Task: estimate the LDA result for zinc-blende CuO (+2.4% uniaxial strain parallel to [110]).
Answer: calculated energy gap 0.00 eV

Q: What does PBEsol give for trigonal Se6Si2Ti [P-31m]?
A: The density of states within about 0.2 eV of the Fermi energy is 0.287 states/eV per atom, the G_VRH is 41.23 GPa, the VRH-averaged elastic modulus E is 106.7 GPa, the elastic constant C11 is 146.9 GPa, the elastic constant C12 is 60.15 GPa and the elastic constant C13 is 63.16 GPa.